Relaxed structures from a DFT study of the gas-phase abstraction MoO2Cl2 + GeH3 → MoO2Cl + GeH3Cl

They can include metastable forms and fragments. Learned potentials proposed many of the starting structures.

An intermediate (2 Cl, 1 Ge, 3 H, 1 Mo and 2 O atoms, doublet), relaxed in ωB97X-D3(BJ):
9
pbc="F F F"
Mo 1.155 -1.357 0.94
Cl 0.268 0.958 1.012
Cl -0.038 -1.719 -1.028
O 2.819 -1.365 0.704
O 0.586 -2.273 2.229
Ge -1.039 1.351 -0.772
H -1.394 2.808 -0.465
H -2.218 0.403 -0.637
H -0.139 1.193 -1.984

The reactants' complex (2 Cl, 1 Ge, 3 H, 1 Mo and 2 O atoms, doublet), relaxed in ωB97X-D3(BJ):
9
pbc="F F F"
Mo -0.118 1.215 0.38
Cl -1.006 3.209 1.029
Cl -2.162 0.164 0.136
O 0.774 1.41 -1.023
O 0.873 0.607 1.584
Ge 0.338 -1.398 -0.445
H 1.867 -1.379 -0.497
H -0.329 -1.534 -1.81
H -0.237 -2.295 0.646

An intermediate (2 Cl, 1 Ge, 3 H, 1 Mo and 2 O atoms, doublet), relaxed in ωB97X-D3(BJ):
9
pbc="F F F"
Mo -1.44 -1.407 -0.038
Cl 0.234 -1.135 -1.635
Cl -0.515 0.521 1.215
O -2.974 -1.069 -0.636
O -1.284 -2.834 0.837
Ge 1.282 1.353 0.155
H 2.312 0.238 0.152
H 1.611 2.481 1.137
H 0.774 1.852 -1.186
